Computed values

MnCuBr4 (space group I-4), wavelength: 193 by hybrid DFT (HSE06) → refractive index at 193 nm on HSE06's bands 2.10, birefringence at 193 nm on HSE06's bands 0.115
ZnMgO2 (space group Pna2_1), wavelength: 193 by hybrid DFT (HSE06) → refractive index at 193 nm on HSE06's bands 1.86, birefringence at 193 nm on HSE06's bands 0.022
Cs3MnF7 (space group P4/mbm), wavelength: 193 by hybrid DFT (HSE06) → refractive index at 193 nm on HSE06's bands 1.99, birefringence at 193 nm on HSE06's bands 0.040